First-principles data

## single Ru adatom at a square-microfacet (A-type) step on the Ni(111) surface
transition-state theory on r2SCAN+rVV10 with RPBE's prefactor results
remark: this method missed its lab check on barriers
step-edge diffusion hop rate per path along the lower side of the step at 25 °C: 290000 s⁻¹
step-edge diffusion hop rate per path along the lower side of the step at 100 °C: 7.7e+06 s⁻¹
step-edge diffusion hop rate per path along the lower side of the step at 250 °C: 3.2e+08 s⁻¹
step-edge diffusion hop rate per path along the lower side of the step at 400 °C: 2.6e+09 s⁻¹

## trigonal FOY, Ti in an interstitial position
HSE06 results
remark: a lower state may be missing; less sure for a partly filled d or f shell; the host's gap may be too narrow; this method missed its lab check
ε(+2/+1) − E_v: 5.13 eV
E_c − ε(+2/+1): 1.50 eV
ε(+1/0) − E_v: 5.45 eV
E_c − ε(+1/0): 1.18 eV

## free-standing brookite TiO2(001) slab with 2 cation layers, indexed on a 9.2 × 5.4 × 5.1 Å cell, bare
LDA on r2SCAN+rVV10 geometries results
remark: not checked against measurements; these methods wrongly put other TiO2 phases below rutile
relative energy of the corresponding bulk phase (bulk rutile, P42/mnm, taken as zero): -31.7 meV per cation

## Hf0.5Zr0.5O2 (Pbcn, SG 60) with lead at 3.12% of cation sites, charge neutrality being kept by oxygen vacancies at 1.56% of oxygen sites, stress-free, one quasi-random Zr16Hf15PbO63 cell
r2SCAN+rVV10 results
average effective coordination number of O: 2.9
mean O bond length: 2.088 Å

## gas-phase ion-pair dissociation e⁻ + FeF2(CO)4 → FeF(CO)4⁺ + F⁻ + e⁻
ωB97M-V//ωB97X-D3(BJ) results
remark: not checked against measurements; a ground state's spin is unsure
thermochemical threshold E_th(0 K): 7.60 eV

## amorphous indium gallium zinc oxide with an atomic ratio of In:Ga:Zn = 1:4:1, O atom (bonded to 3 Ga at 1.86 to 1.99 Å), defect-free, quenched sample 1
HSE06 on r2SCAN geometries results
remark: such values missed their lab check; a learned potential made the glass
¹⁷O QCC (C_Q): 6.51 MHz

## interstitial O in amorphous In-Ga-Zn oxide (In:Ga:Zn = 10:1:1), at a site where it rests at charge 0 as a peroxide ion, with O bonded to In at 2.28 Å, In at 2.28 Å, and O bonded to Ga at 1.92 Å, In at 2.23 Å, In at 2.60 Å, Fermi level at the conduction band minimum, against ½O2
HSE06 results
remark: a learned potential made the glass; not checked against measurements, and a related check on crystals missed; a single hole may be bound too weakly; one site in one model; includes a lasting rearrangement of the glass
formation energy in charge state -1: 0.68 eV

## gaseous Ir(PH3), name: (phosphine)iridium
binary-encounter-Bethe (BEB) theory on Hartree-Fock orbitals with an ωB97M-V threshold results
remark: not checked against measurements; Hartree-Fock's electronic state may differ from DFT's
electron-impact ionisation rate coefficient for Maxwellian electrons at kT = 2 eV: 9.7e-16 m³/s
electron-impact ionisation rate coefficient for Maxwellian electrons at kT = 3 eV: 5.5e-15 m³/s
electron-impact ionisation rate coefficient for Maxwellian electrons at kT = 5 eV: 2.6e-14 m³/s
electron-impact ionisation rate coefficient for Maxwellian electrons at kT = 10 eV: 1.1e-13 m³/s

## a shorted capacitor of tetragonal (P4mm) PbTiO3 (001) between SrO-ended SrRuO3(001) electrodes, 17 cation planes thick, ending in TiO2, cubic perovskite SrRuO3 strained to fit the film, abrupt single-domain model, with Hf in place of all the outermost cations at its top interface, polarized toward the top interface, planes counted from the interface that the polarization points away from
r2SCAN+rVV10 results
remark: not checked against measurements
N(E_F) in cation plane 1: 0.011 per eV per cation
N(E_F) in cation plane 2: 0.0023 per eV per cation
N(E_F) in cation plane 3: 0.00026 per eV per cation
N(E_F) in cation plane 4: 8.8e-05 per eV per cation
N(E_F) in cation plane 5: 1.2e-05 per eV per cation
N(E_F) in cation plane 6: 2.7e-06 per eV per cation

## gaseous TiMeF3⁻, doublet, anion of: trifluoro(methyl)titanium
ωB97X-D3(BJ) results
lowest Hirshfeld atomic spin density among the F atoms: 0.02
most positive spin population of an individual fluorine atom from Hirshfeld analysis: 0.03

## a free-standing (001) film of 3 cation layers cut from θ (C2/m) Al2O3, indexed on a 11.8 × 2.9 × 5.6 Å cell, bare
r2SCAN+rVV10 results
remark: not checked against measurements
magnitude of the in-plane cation–anion polar displacement at the film center: 0.027 Å
magnitude of the out-of-plane cation–anion polar displacement at the film center: 0.025 Å

## Si(CH3)2(OH) adsorbed on Ru(0001)
rev-vdW-DF2 results
remark: this method missed its lab check
formation energy relative to CH4(g), SiH4(g), H2O(g) and H2(g): -1.89 eV

## clean (0001) surface of cobalt, reaction HfCl4 → HfCl3* + Cl* at a full inhibitor layer of ethanol (bound by EtOH → C2H5O* + ½ H2; 5.4 per nm²), less one molecule per cell,, 1.47 nm² cell
optB88-vdW//r2SCAN+rVV10 results
remark: not checked against measurements; the inhibitors move aside, over an unknown barrier; the reference layer relaxed to a lower form
energy of the adsorbed products relative to the separated reactants: -1.49 eV

## CCCCC on Ir(211)
optB88-vdW//rev-vdW-DF2 results
remark: the same calculation in rev-vdW-DF2 missed its lab check
formation energy relative to CH4(g) and H2(g): 7.61 eV

## amorphous In-Zn oxide (In:Zn = 1:3), O atom (bonded to 1 In and 3 Zn; 3.53 Å from the defect) at interstitial H (charge +1; as a hydroxyl; nearest metals Zn at 2.1 Å, Zn at 2.4 Å, In at 2.6 Å, In at 2.7 Å and Zn at 2.7 Å)
LAK on r2SCAN geometries results
remark: such values missed their lab check; a learned potential made the glass; includes a lasting rearrangement of the glass; the sign means little, as η is near 1
¹⁷O QCC (C_Q): 1.44 MHz

## W_Ti defect 4.7 Å beneath the Si-terminated (111) surface of C54-TiSi2, axes a < b < c
RPBE on rescaled rev-vdW-DF2 geometries results
remark: the same calculation in rev-vdW-DF2 missed its lab check on pure metals; the clean surface is partly reconstructed
ΔE_sub (W from W(s), Ti to Ti(s)): 0.73 eV